DFT results

compound; symmetry; case; method; remark; result; measured
cubic Cu₃Pt; Pm3̄m, #221; (111) facet, 6.5 Å film; PBE; -; vacuum work function 5.1 eV; -
rhombohedral Ba₂LaO₆Ta; R3̄, #148; -; HSE06; -; "calculated largest gap near EF 5.087 eV; calculated energy of the lowest unoccupied state relative to the highest occupied state 5.087 eV"; -
orthorhombic Cd₂Te₃Zn; Imm2, #44; (100) facet, 8.9 Å film; HSE06@PBE; -; valence band maximum below the vacuum level 5.7 eV; -
cubic Ba₂O₆PbTi; Fm3̄m, #225; neutral antisite Pb on the Ba sublattice (Pb_Ba), 30-atom cell; HSE06; -; "calculated largest gap near EF 2.484 eV; calculated energy of the lowest unoccupied state relative to the highest occupied state 2.484 eV"; -
orthorhombic ordered Sn₀.₇₅Si₀.₂₅O₂; Immm, #71; -; PBEsol; -; "hole effective mass (harmonic mean over directions) 1.377 m_0; SnO₂–SiO₂ mixing energy (P42/mnm endmembers as reference) 80.16 meV atom⁻¹"; -
monoclinic Ni₃Pt₂; C2/m, #12; -; PET-OMat-S (machine-learned potential); -; volume 13 A^3/atom; -
cubic ordered Sn₀.₃₇₅Si₀.₆₂₅; P4̄3m, #215; -; PBEsol; -; bulk modulus B 68 GPa; -
tetragonal As₂CaCo₂; I4/mmm, #139; Cu-for-Co substitution (Cu_Co), 25% Cu; LDA; -; "density of states within about 0.4 eV of the Fermi energy 0.675 states/eV per atom; DOS spin polarization near EF -10.96 %; cell spin magnetic moment 1.914 μB; highest spin magnetic moment among all atomic sites 0.688 μB"; -
rhombohedral molybdenum(IV) selenide; -; -; rVV10; -; "cell parameter a 3.360 Å; c lattice constant 19.60 Å"; a = 3.292, c = 19.392 Å (3R)
cubic Ge₃V; Pm3̄n, #223; neutral vacancy on the vanadium sublattice (v_V), 32-atom cell; PBE; -; "density of states within about 0.4 eV of the Fermi energy 0.616 states/eV per atom; DOS spin polarization near EF -6.50 %; cell spin magnetic moment 11.2 μB; highest spin magnetic moment among all atomic sites 1.767 μB"; -
tetragonal FeLaSi; P4/nmm, #129; neutral La self-interstitial (Laᵢ), 24-atom cell, from the pure elements; PBE; doubtful: it includes the strain energy of another functional's geometry; E_f 3.4 eV; -
monoclinic Ge₂PbSi; Cm, #8; (010) facet, 8.4 Å film; r²SCAN; -; vacuum work function 4.7 eV; -
m-hafnium(IV) oxide; -; F-for-O substitution (F_O) (4-fold site), 12.5% F; PBEsol; -; "cell spin magnetic moment 1 μB; highest spin magnetic moment among all atomic sites 0.209 μB"; -
A15 triniobium aluminide; -; Zn-for-Al substitution (Zn_Al), 25% Zn; LDA; -; density of states within about 0.4 eV of the Fermi energy 1.265 states/eV per atom; -
TaZrNb2W2; Pmma; -; LAK; -; density of states within about 0.4 eV of the Fermi energy 0.495 states/eV per atom; -
2H-carborundum; P6₃mc, #186; (101̄0) facet, 10.7 Å film, hydrogen-capped; rev-vdW-DF2; -; valence band maximum below the vacuum level 5.1 eV; -
hexagonal gallium mononitride; -; neutral N self-interstitial (Nᵢ), 36-atom cell, Ga-rich; PBEsol; -; E_f 5.8 eV; -
CoIr2; C2/c; (001) surface, 6.5 Å film; PBEsol; -; surface energy σ 2.5 J m-2; -
tetragonal CuFe₅N₂Pd₂; I4/mmm, #139; -; SevenNet-l3i5 (machine-learned potential); -; volume 12 A^3/atom; -
α-cristobalite germanium(IV) oxide; -; -; PBE+D3(BJ); -; calculated minimum vertical band gap 3.122 eV; GeO2 (rutile, P42/mnm): band gap 4.68 eV
monoclinic PtS₃Se₃Sn₂; Cm, #8; two-dimensional crystal, 1 layer; optB88-vdW; doubtful; electron affinity (EA) 5.0 eV; -
tetragonal Ba₄ClF₄I₃; I4mm, #107; -; PBE; doubtful: it includes the strain energy of another functional's geometry; BaFI–BaFCl mixing energy (P4/nmm endmembers as reference) 13.33 meV atom⁻¹; -
orthorhombic Se₈TaW₃; Pmm2, #25; neutral vacancy on the Se sublattice (V_Se) (site 4 of 4), 24-atom cell, from the pure elements; PBE+D3(BJ); -; E_f 3.4 eV; -
monoclinic BrPbS₂Sb; C2/m, #12; (100) facet, 20.5 Å film; MACE-MPA-0+D3(BJ) (machine-learned potential); -; surface energy σ 0.4 J m-2; -
BiSbSTe2; R3m; -; PBE+D3(BJ); -; "cell parameter a 4.194 Å; c lattice constant 29.14 Å"; -
orthorhombic B₂Co₃Ni; Fmm2, #42; (110) facet, 7.2 Å film; SevenNet-0 (machine-learned potential); -; surface energy σ 2.1 J m-2; -
rhombohedral ordered InAs₀.₄Sb₀.₆; R3m, #160; -; PBEsol; -; formation energy per atom -0.1 eV/atom; -
cubic LiPd₂Sn; Fm3̄m, #225; Fe-for-Pd substitution (Fe_Pd), 1 in 16; MACE-MPA-0 (machine-learned potential); -; ΔE_sub 1.8 eV; -
trigonal Se (elemental selenium); P3₁21, #152; substitutional Br atom (Br_Se), 1 in 27; PBE+D3(BJ); -; "cell parameter a 4.045 Å; c lattice constant 5.208 Å; avg. dopant–NN distance (2 neighbors) 2.694 Å; relative change in mean atomic volume 0.499 %"; -
monoclinic NbPdS₆Ta; Cm, #8; two-dimensional crystal, 1 layer; PBE+D3(BJ); -; calculated energy gap 0.0 eV; -
rock-salt magnesium monosulfide; Fm3̄m, #225; (001) facet, 7.8 Å film; SCAN; -; valence band maximum below the vacuum level 5.8 eV; -
NiAs-type CuSn; P6₃/mmc, #194; neutral interstitial O atom (Oᵢ), 32-atom cell, Cu-rich; PBE+D3(BJ); doubtful: it includes the strain energy of another functional's geometry; E_f 0.0 eV; -